DFT results

r²SCAN run on SnTe in F-43m (remark: doubtful: the gap is so narrow that the bands may be crossed or inverted) finished: theoretical direct gap Eg,dir = 0.858 eV; vs observed: SnTe (Fm-3m): band gap = 0.18 eV
LDA run on Y₃TlZnP₄ in No. 215 finished: lowest zone-centre optic mode frequency (negative when imaginary) = 56.52 cm^-1
GGA-PBE run on GeSiCSn in No. 156 finished: lattice constant a = 3.748 angstrom, cell length c = 6.237 angstrom, volumetric mass density = 5.065 g/cc, average distance from each atom to its closest neighbor = 2.117 angstrom
MACE-MPA-0 (machine-learned potential) run on ordered W₀.₂₅Mo₀.₇₅N in No. 187, -1.5% uniaxial strain parallel to [0001] finished: average volume per atom = 9.9 Å³ per atom
GGA-PBE run on InAl5 in P2/m, -1.2% uniaxial strain along [001] finished: stress along the uniaxial loading direction (positive for tension) = -1.611 GPa
AM05 run on TiMoCN in No. 160 finished: average volume per atom = 9.8 Å³ per atom
GGA-PBEsol run on ordered PbSe₀.₅Te₀.₅ in No. 160 (remark: without LO-TO splitting) finished: highest-frequency Γ mode without LO–TO splitting = 152 cm^-1
GGA-PBEsol run on VGa₃ in No. 223 (remark: not the ground state; doubtful) finished: net magnetization = 0.55 μB per atom